DFT results

PBE0-D3(BJ)/SMD//B3LYP-D4 with no outer waters gives the aqueous conversion of [In(C2H2O2S)(H2O)4]⁺ (distorted octahedral, singlet, ligand bound by 1 carboxyl O and 1 thiol S) to [In(C2H2O2S)(H2O)5]⁺ (pentagonal bipyramidal, singlet, ligand bound by 1 carboxyl O and 1 thiol S) (balanced by liquid water; ligand, in any protonation state: thioglycolate) (remark: not checked against measurements) a standard Gibbs energy change at 25 °C of 26.5 kJ/mol. r²SCAN gives Zn segregated at the Σ7 (321)[-111] symmetric tilt grain boundary in fcc Cu (Cu-site substitution, d = 0.7 Å from the GB plane, GB area per solute 0.96 nm²) (remark: this method missed its lab check) a segregation energy from a substitutional site in bulk Cu (negative if bound) of -0.06 eV.